{"formula": "BaRuPF", "sg": "P4/nmm", "case": "(100) surface, 10.2 Å film", "xc": "r2SCAN", "D(E) averaged from about 0.2 eV below to about 0.2 eV above EF [states/eV per atom]": 0.242}
{"formula": "plumbic oxide", "sg": "C2/m", "xc": "r2SCAN", "lattice parameter along the a axis [Å]": 15.58, "b-axis lattice constant [Å]": 3.396, "lattice constant c [Å]": 5.018, "ρ [g/cm3]": 9.011, "avg. NN distance rNN [Å]": 2.164, "lattice angle β of the conventional cell [deg]": 95.16, "observed": "PbO2 (plattnerite, P42/mnm): density 9.375 g/cm³ (given as specific gravity)"}
{"formula": "Ra2IrNiO6", "sg": "Fm-3m", "case": "neutral O vacancy, 30-atom host supercell", "xc": "r2SCAN", "total magnetization of the cell [Bohr magnetons]": 13, "maximum local spin moment [Bohr magnetons]": 1.745}
{"formula": "Zr3GeO8", "sg": "I-42m", "case": "Re substituting for Ge, 1 in 4", "xc": "HSE06", "calculated largest Eg near the Fermi energy [eV]": 2.412, "calculated electronic gap between occupied and empty levels [eV]": 1.653, "total magnetization of the cell [Bohr magnetons]": 1}
{"formula": "V2MoO6", "sg": "P4_2/mnm", "xc": "WC", "remark": "doubtful: it includes the strain energy of another functional's geometry", "ΔEf [eV atom⁻¹]": -2.37}
{"formula": "PtPd8As2", "sg": "P-1", "xc": "PBEsol", "D(E) averaged from about 0.4 eV below to about 0.4 eV above EF [states/eV per atom]": 0.694}
{"formula": "Ag2GaSnSe4", "sg": "I-4", "xc": "r²SCAN+D3(BJ)", "D(E) averaged from about 0.4 eV below to about 0.4 eV above EF [states/eV per atom]": 0.308}
{"formula": "LuSbI6", "sg": "C2", "case": "Se substituting for I (site 3 of 3), sublattice concentration 1/24", "xc": "HSE06+SOC", "calculated largest Eg near the Fermi energy [eV]": 2.087, "total magnetization of the cell [Bohr magnetons]": 0.947, "maximum local spin moment [Bohr magnetons]": 0.452, "largest absolute orbital contribution to an atom's magnetic moment [Bohr magnetons]": 0.057}
{"formula": "Cd2SnO4", "sg": "Pbam", "case": "(110) surface, 9.7 Å film", "xc": "LDA", "EA [eV]": 5.43}
{"formula": "Th2Pd2In", "sg": "P4/mbm", "case": "(100) surface, 3.9 Å film", "xc": "r²SCAN+D3(BJ)-ATM+SOC", "WF [eV]": 3.25}
{"formula": "NbSeSI2", "sg": "P-1", "case": "sheet, layer count 1", "xc": "HSE06+D3", "energy of cleavage [J m⁻²]": 0.18}
{"formula": "Ba3In2As2P2", "sg": "Cm", "xc": "HSE06", "mean atomic volume [A^3/atom]": 31.0}
{"formula": "Rb2SbF5", "sg": "Cmcm", "case": "(001) surface, 16.9 Å film", "xc": "r2SCAN", "EA [eV]": 1.42}
{"formula": "CrHfCN", "sg": "P4/mmm", "case": "P substituting for C, sublattice concentration 1/8", "xc": "r2SCAN", "remark": "doubtful: it includes the strain energy of another functional's geometry", "energy of substitution [eV]": 1.48}
{"formula": "Hf2AgCu", "sg": "P4mm", "case": "neutral Cu vacancy, 32-atom cell, from the pure elements", "xc": "HSE06", "remark": "doubtful: it includes the strain energy of another functional's geometry", "formation energy [eV]": 1.14}
{"formula": "(001)-oriented monoclinic aluminum orthoniobate surface", "case": "6.2 Å thick", "xc": "HSE06@PBE", "EA [eV]": 2.37}
{"formula": "(101)-oriented Ti3Sb surface", "sg": "I4/mcm", "case": "11.6 Å thick", "xc": "HISS", "D(E) averaged from about 0.2 eV below to about 0.2 eV above EF [states/eV per atom]": 0.436}
{"formula": "(110)-oriented Ru4Ir5 surface", "sg": "I4/mmm", "case": "11.4 Å thick", "xc": "PBEsol", "D(E) averaged from about 0.2 eV below to about 0.2 eV above EF [states/eV per atom]": 1.170}
{"formula": "FePtCu2", "sg": "I-4m2", "xc": "PBEsol", "polycrystalline longitudinal sound velocity [km s⁻¹]": 4.778, "speed of sound (shear waves, polycrystal) [km s⁻¹]": 2.297, "Debye temperature from elastic constants [K]": 331.8}
{"formula": "α′-Ag3In", "sg": "Pm-3m", "case": "Pt substituting for In, sublattice concentration 1/8", "xc": "r2SCAN", "D(E) averaged from about 0.4 eV below to about 0.4 eV above EF [states/eV per atom]": 0.284}
{"formula": "HfZrV4", "sg": "F-43m", "case": "neutral Zr vacancy, 24-atom cell", "xc": "LDA", "D(E) averaged from about 0.4 eV below to about 0.4 eV above EF [states/eV per atom]": 1.504}
{"formula": "M-type yttrium orthotantalate", "case": "Cu substituting for Ta, dopant: Cu, 12.5%", "xc": "PBEsol+DMFT", "largest long-lived d-shell local moment in the paramagnetic state [Bohr magnetons]": 0.000, "largest unscreened (instantaneous) d-shell local moment [Bohr magnetons]": 0.865}
{"formula": "CsK2Br3", "sg": "P-3m1", "case": "neutral Br vacancy (next to 3 Cs and 3 K), 24-atom host supercell", "xc": "r2SCAN", "calculated largest Eg near the Fermi energy [eV]": 3.906, "calculated electronic gap between occupied and empty levels [eV]": 0.339}
{"formula": "Ta3Sn", "sg": "P4/mmm", "case": "Pb substituting for Sn, sublattice concentration 1/8", "xc": "PBEsol", "D(E) averaged from about 0.4 eV below to about 0.4 eV above EF [states/eV per atom]": 0.699}